Simulation summary

Calculations on Si on Hf's site next to interstitial O in HfZrO4 [Pc] (polar orthorhombic phase, Hf and Zr in alternate (001) planes, charge 0, atom: O with 1 O at 1.44 Å, 1 Si at 1.74 Å and 1 Zr at 2.80 Å, part of the defect) with HSE06 ΔSCF on r2SCAN geometries (remark: such values missed their lab check) yield an O 1s core-level binding energy shift relative to the average over O sites in the perfect crystal of 1.88 eV. Calculations on an O atom (in C8H13HfO; bonded to C and Hf, and to Hf of the surface) of the adsorbed product of the step O-H* + Hf(MeCp)2Me(OMe) → O-Hf(MeCp)Me(OMe)* + MeCpH on hydroxylated monoclinic HfO2 (-111) facet with 2.3 terminal OH and 2.3 μ-OH groups per nm² (coverage 0.76 per nm²) with r2SCAN ΔSCF on r2SCAN+rVV10 geometries (remark: not checked against measurements; the product may have lower forms) yield a core-level O 1s binding-energy shift (relative to O bonded to C and Hf in gaseous Hf(MeCp)2Me(OMe)) of 0.50 eV, an initial-state part of the O 1s shift (relative to O bonded to C and Hf in gaseous Hf(MeCp)2Me(OMe)) of 1.52 eV and a final-state (screening) part of the O 1s shift (relative to O bonded to C and Hf in gaseous Hf(MeCp)2Me(OMe)) of -1.02 eV. Calculations on an O atom (neighbours Ga at 1.89 Å (which has 4 O), Zn at 2.00 Å (3 O), In at 2.10 Å (6 O); 3.55 Å from the defect) at an O vacancy holding one H (charge -1; as H on metal; the missing O was bonded to 2 In and 2 Zn; nearest metals Zn at 1.8 Å, In at 2.1 Å, Zn at 2.1 Å, In at 2.4 Å and Ga at 3.3 Å) in a-InGaZnO4 (cooling rate 270 K/ps) with HSE06 ΔSCF on r2SCAN geometries (remark: not checked against measurements; a learned potential made the glass; it may ionize in a larger cell; metals trap two of the electrons, and in HSE06 such forms are almost never as stable as charge +1; without the cell's charged background, about 0.2 eV higher per unit of positive charge) yield an O 1s chemical shift in binding energy, referenced to the average of all O sites in the defect-free film of -1.17 eV. Calculations on an O atom (in C8H21HfO4; bonded to C and Hf; one of 3 alike) of reacted Hf(OEt)4 (turned into C8H21HfO4 (with H from the slab, on O)) on α-cristobalite SiO2(101) with 4.9 single silanols per nm² (coverage 0.61 per nm²) with PBEsol ΔSCF on r2SCAN+rVV10 geometries (remark: not checked against measurements; other products may be lower) yield a core-level O 1s binding-energy shift (relative to O bonded to C and Hf in gaseous Hf(OEt)4) of -0.48 eV. With RPBE ΔSCF on r2SCAN+rVV10 geometries, we obtain for an O atom (in CO; bonded to C) of reacted CoCp(CO)2 (split into C6H5CoO (on Ir) and CO (on Ir)) on Ir(111), with a quarter layer of O in fcc hollows (2×2) (coverage 0.98 per nm²) (remark: not checked against measurements; other products may be lower) a core-level O 1s binding-energy shift (relative to O bonded to C in gaseous CoCp(CO)2, after adding the adsorbate-free surface's work function) of -1.20 eV. Calculations on an O atom (neighbours Ga at 1.81 Å (which has 4 O), Ga at 1.85 Å (4 O), Zn at 1.95 Å (4 O)) in non-crystalline In–Ga–Zn oxide with [In]:[Ga]:[Zn] = 2:1:2 (defect-free, quenched sample 1) with r2SCAN ΔSCF (remark: not checked against measurements; a learned potential made the glass) yield an O 1s chemical shift in binding energy, referenced to the average of all O sites in the defect-free film of 0.39 eV. With HSE06 ΔSCF on r2SCAN geometries, we obtain for the O atom (of those within 4 Å) whose 1s level changes most at interstitial H (charge -1) in non-crystalline In–Ga–Zn oxide with [In]:[Ga]:[Zn] = 2:2:1 (remark: not checked against measurements; a learned potential made the glass; without the cell's charged background, about 0.2 eV higher per unit of positive charge; some sites aren't minima in HSE06; some sites include a lasting rearrangement of the glass; most sites probably have a lower form) a site-averaged O 1s CLS (32 sites, site BE minus mean O BE in the defect-free film) of -0.39 eV, a shift in O 1s core-electron binding energy (ΔCEBE) from the O average of the film without defects, minimum of 32 sites of -1.01 eV, an O 1s BE shift vs. the defect-free film's O mean (highest of 32 sites) of 0.83 eV, an average O 1s BE shift for the 3 sites with 2 In and 1 Ga nearest neighbors (vs. the O mean in the defect-free film) of -0.59 eV, an average O 1s binding energy shift of the 3 O atoms coordinated by 3 In, with respect to the O average in the defect-free film of -0.60 eV and an average O 1s BE shift for the 3 sites with 3 In and 1 Ga nearest neighbors (vs. the O mean in the defect-free film) of -0.22 eV. With LAK ΔSCF on r2SCAN geometries, we obtain for an O atom (neighbours In at 2.12 Å (which has 6 O), In at 2.14 Å (6 O), In at 2.18 Å (5 O), In at 2.28 Å (4 O); 3.66 Å from the defect) at an O vacancy (charge 0; the missing O was bonded to 3 In; nearest metals In at 1.7 Å, In at 2.0 Å, In at 2.6 Å, Zn at 3.3 Å and In at 3.6 Å) in non-crystalline In–Ga–Zn oxide with [In]:[Ga]:[Zn] = 3:1:1 (remark: not checked against measurements; a learned potential made the glass) an O 1s chemical shift in binding energy, referenced to the average of all O sites in the defect-free film of -0.45 eV. Calculations on an O atom (bonded to 1 Ga at 1.89 Å, 2 Zn at 2.03 to 2.14 Å and 1 In at 2.10 Å; 2.7 Å into the amorphous InGaZnO4 from the interface) in a stack of amorphous SiO2/amorphous InGaZnO4 heterostructure with PBEsol ΔSCF on HSE06 geometries (remark: atoms' shifts narrowly missed their lab check; one small model of the interface) yield a ΔEB(O 1s) referenced to the average line position inside the a-InGaZnO4 layer of 0.90 eV, an O 1s binding-energy shift in the initial-state approximation, referenced to the mean line inside the amorphous InGaZnO4 layer of 0.86 eV and a final-state term of ΔEB(O 1s) relative to the mean line inside the a-InGaZnO4 of 0.04 eV. With HSE06 ΔSCF on r2SCAN+rVV10 geometries, we obtain for an O atom (bonded to C, and to Si of the surface) of intact adsorbed CO2 on bare Si(100), with buckled dimers (p(2×2)) (coverage 0.85 per nm²) (remark: not checked against measurements) an O 1s binding energy shift relative to O bonded to C in gas-phase CO2 of -5.00 eV. With r2SCAN ΔSCF, we obtain for an O atom (of a hydroxyl; neighbours Zn at 1.92 Å (which has 3 O), Zn at 2.04 Å (5 O); H at 0.990 Å; 0.99 Å from the defect) at an O vacancy holding two H (charge +2; as one H on metal and a hydroxyl; the missing O was bonded to 1 In, 1 Ga and 2 Zn; nearest metals Ga at 1.9 Å, Zn at 2.0 Å, Zn at 2.2 Å, In at 3.1 Å and Ga at 3.5 Å) in non-crystalline In–Ga–Zn oxide with [In]:[Ga]:[Zn] = 1:3:6 (remark: a learned potential made the glass; without the cell's charged background, about 0.2 eV higher per unit of positive charge) an O 1s chemical shift in binding energy, referenced to the average of all O sites in the defect-free film of 1.00 eV. With HSE06 ΔSCF, we obtain for an O atom (bonded to 1 H at 0.98 Å, 1 Si at 1.67 Å and 1 Al at 1.95 Å; bonded to the added H; 1.0 Å into the amorphous Al2O3 from the interface) at an O vacancy with added H (charge +3; 1.9 Å into the amorphous Al2O3 from the interface) in a stack of amorphous Al2O3 on amorphous SiO2 (remark: atoms' shifts narrowly missed their lab check; one small model of the interface; includes a wider rearrangement of the stack; atoms move off their sites; the passivant doesn't stay bonded at the defect) an O 1s core-electron binding energy shift (ΔCEBE), zeroed at the interior average of the amorphous Al2O3 film without the defect of 3.51 eV. Calculations on an O atom (neighbours Zn at 1.92 Å (which has 4 O), Zn at 1.97 Å (4 O), Ga at 1.99 Å (5 O), Zn at 2.08 Å (4 O)) in amorphous gallium-zinc oxide (1:5 Ga:Zn) (defect-free, quenched sample 1) with LAK ΔSCF on r2SCAN geometries (remark: not checked against measurements; a learned potential made the glass) yield an O 1s chemical shift in binding energy, referenced to the average of all O sites in the defect-free film of -0.19 eV. With PBEsol ΔSCF on HSE06 geometries, we obtain for an O atom (bonded to 2 Al at 1.77 to 1.78 Å and 1 Ga at 1.91 Å; 1.2 Å into the amorphous Al2O3 from the interface) in a stack of amorphous Al2O3 on the (-201) surface of β-Ga2O3 (remark: atoms' shifts narrowly missed their lab check; one small model of the interface; the glass has partly ordered; includes this model's interface dipole) a ΔEB(O 1s) relative to the average inside β-Ga2O3 of 0.46 eV, an initial-state part of the O 1s shift (relative to the mean line inside the β-Ga2O3) of -0.34 eV and a final-state (screening) part of the O 1s shift (relative to the mean line inside the β-Ga2O3) of 0.80 eV. With PBEsol ΔSCF on r2SCAN+rVV10 geometries, we obtain for an O atom (bonded to C; O-C 1.14 Å) of intact adsorbed CoCp(CO)2 on bare CoSi2(111), ending in a Si-Co-Si trilayer (coverage 0.91 per nm²) (remark: not checked against measurements; partly dissociated, with a bond stretched by over 18%) a core-level O 1s binding-energy shift (relative to O bonded to C in gaseous CoCp(CO)2, after adding the adsorbate-free surface's work function) of -0.91 eV. With r2SCAN ΔSCF on r2SCAN+rVV10 geometries, we obtain for an O atom (bonded to Ru, and to N of the surface) of intact adsorbed RuO4 on amorphous Si3N4 (NH2: 4.3 nm⁻², NH: 4.3 nm⁻²) (coverage 0.86 per nm²) (remark: not checked against measurements; one small patch, and a learned potential made the glass; the surface is metastable, as it has a lower form; a bond of the surface opens; less sure, as electrons probably drifted into a level that the hole pulls down) an O 1s binding energy shift relative to O bonded to Ru in gas-phase RuO4 of -3.17 eV and an O 1s BE shift due to final-state effects, referenced to O bound to Ru in RuO4 vapor of -1.56 eV. Calculations on an O atom (bonded to 1 Si at 1.64 Å and 2 Hf at 2.15 to 2.23 Å; 2.2 Å from the defect's centre; 0.1 Å into the amorphous SiO2 from the interface) at an O vacancy with added 2 H (charge 0; 0.3 Å into the amorphous SiO2 from the interface) in a stack of m-phase HfO2(001) on an amorphous SiO2 layer with PBEsol ΔSCF on HSE06 geometries (remark: atoms' shifts narrowly missed their lab check; one small model of the interface; atoms move off their sites; includes this model's interface dipole) yield a shift in the oxygen 1s binding energy from its average in the interior of the monoclinic HfO2 in the structure without the defect of 0.82 eV, an initial-state contribution to the O 1s core-level shift relative to the average line inside defect-free monoclinic HfO2 of 0.14 eV and a core-hole screening contribution to the O 1s binding energy shift, referenced to the average over interior sites of defect-free m-HfO2 of 0.68 eV. With PBEsol ΔSCF on r2SCAN+rVV10 geometries, we obtain for an O atom (bonded to O, and to Al of the surface; one of 2 alike) of intact adsorbed O3 on bare Al(111) (coverage 0.91 per nm²) (remark: not checked against measurements; at best metastable, as a reacted form is lower) an O 1s binding energy shift relative to O bonded to O in gas-phase O3, after adding the work function of the adsorbate-free surface of -6.81 eV. Calculations on an O atom (bonded to C and Si, and to Al of the surface; one of 2 alike) of intact adsorbed Si(OEt)4 on bare RuAl(110) (coverage 1.00 per nm²) with PBEsol ΔSCF on r2SCAN+rVV10 geometries (remark: not checked against measurements; at best metastable, as a reacted form is lower) yield a core-level O 1s binding-energy shift (relative to O bonded to C and Si in gaseous Si(OEt)4, after adding the adsorbate-free surface's work function) of -1.25 eV. With LAK ΔSCF on r2SCAN geometries, we obtain for an O atom (bonded to 1 Al at 1.81 Å and 2 Ti at 1.88 to 1.97 Å; 3.0 Å from the defect's centre; 1.8 Å into the amorphous Al2O3 from the electrode's outer plane) at interstitial O (2.1 Å into the amorphous Al2O3 from the electrode's outer plane) in a stack of amorphous Al2O3 between TiN(001) electrodes with 5.2 more O per nm² (remark: atoms' shifts narrowly missed their lab check; one small model of the interface; the stack has a lower, rebuilt form; includes a wider rearrangement of the stack; atoms move off their sites) an O 1s chemical shift relative to the same atom in the absence of the defect of 0.69 eV. With LAK ΔSCF on r2SCAN geometries, we obtain for an O atom (of a hydroxyl; neighbours Zn at 2.02 Å (which has 5 O), Zn at 2.03 Å (4 O), In at 2.45 Å (6 O); H at 0.973 Å; 0.97 Å from the defect) at interstitial H (charge +1; as a hydroxyl; nearest metals Zn at 2.4 Å, In at 2.5 Å, Zn at 2.5 Å, In at 2.6 Å and In at 2.6 Å) in amorphous In-Ga-Zn oxide (In:Ga:Zn = 4:2:3) (remark: a learned potential made the glass; without the cell's charged background, about 0.2 eV higher per unit of positive charge) an O 1s chemical shift in binding energy, referenced to the average of all O sites in the defect-free film of 1.71 eV. With r2SCAN ΔSCF on HSE06 geometries, we obtain for an O atom (bonded to 2 Si at 1.59 to 1.60 Å with an angle of 153°; 2.0 Å into the amorphous SiO2 from the interface) in a stack of m-phase ZrO2(001) on an amorphous SiO2 layer (remark: atoms' shifts narrowly missed their lab check; one small model of the interface; includes this model's interface dipole) an O 1s CLS vs. the average BE in the m-ZrO2 interior of 1.72 eV. With HSE06 ΔSCF, we obtain for an O atom (bonded to 1 Si at 1.63 Å and 2 Hf at 2.26 to 2.30 Å; 1.8 Å into the amorphous SiO2 from the SiO2/HfO2 interface nearest the channel's upper face) in a stack of dielectric stack of HfO2 on nitrided SiO2 on the (001) surface of silicon (remark: atoms' shifts narrowly missed their lab check; one small model of the interface) an O 1s CLS (ref. mean BE inside a-SiO2 on the upper channel surface) of -0.96 eV. Calculations on an O atom (neighbours Ga at 1.79 Å (which has 4 O), In at 2.09 Å (6 O); 3.47 Å from the defect) at an O vacancy (charge +2; the missing O was bonded to 1 In, 1 Ga and 1 Zn; nearest metals In at 2.8 Å, Zn at 2.9 Å, Ga at 3.1 Å, In at 3.3 Å and Ga at 3.5 Å) in non-crystalline In–Ga–Zn oxide with [In]:[Ga]:[Zn] = 2:3:1 with HSE06 ΔSCF on r2SCAN geometries (remark: not checked against measurements; a learned potential made the glass; includes a lasting rearrangement of the glass; without the cell's charged background, about 0.2 eV higher per unit of positive charge) yield an O 1s chemical shift in binding energy, referenced to the average of all O sites in the defect-free film of -0.42 eV.